Within r2SCAN meta-GGA, iridium silicide (Ir$_{4}$Si$_{5}$) (P2$_{1}$/m, No. 11) is found to have a maximum phonon energy of 63 meV.
EuCuSF (P4/nmm, No. 129) was studied in r²SCAN and HSE06, where its frequency of the most intense IR-active phonon equals 162 cm^-1, its integrated intensity of the strongest infrared absorption band equals 405 km/mol, its IR intensity summed over all modes equals 1075 km/mol and its highest polar longitudinal optical phonon frequency equals 397 cm^-1.
indium gallium fluoride (InGaF$_{4}$) (Cmcm, No. 63) was studied in r2SCAN meta-GGA, where its optical permittivity ε$_{opt}$ equals 3.03, its refractive index equals 1.74, its refractive index anisotropy (Δn) equals 0.164, its sub-bandgap reflectance equals 0.073, its α$_{el}$ equals 9.13 Å³ per formula unit and its highest polar longitudinal optical phonon frequency equals 597 cm^-1.
zinc beryllium selenide (ZnBe$_{3}$Se$_{4}$) (P$\bar{4}$3m, No. 215) (T/K = 600) was studied in r2SCAN meta-GGA, where its median mean free path of heat carriers equals 66 nm, its κ-weighted median phonon speed equals 2.7 km/s and its thermal-conductivity-weighted median phonon lifetime equals 19 ps.